Simulation summary

The initial uptake of bis(ethylbenzene)molybdenum after the inhibitor aniline (100 Pa; a full layer wherever it stays) on adsorbate-free TiN(100) paired with non-crystalline Al2O3 bearing 7.2 OH per square nanometre (P_prec = 10 Pa) was studied in transition-state theory on r²SCAN+rVV10 (no better than guessing on published processes) (remark: this method missed its lab check on sticking probabilities; first steps on ideal surfaces, not a film's selectivity; one patch of a glass that a learned potential made; the slab has a lower form; this approach missed its lab check on selectivity; uptake on TiN(100) may be too low), where its base-10 logarithm of the TiN(100)-to-Al2O3 uptake rate ratio at 150 °C equals -39.8.